Computed values

Ba4Ir2O9 [P-62m]
functional: r2SCAN
remark: without spin-orbit coupling
calculated band-gap energy: 0.06 eV

Cs2Li2ZrS4 [C222]
functional: HSE06
calculated band-gap energy: 3.92 eV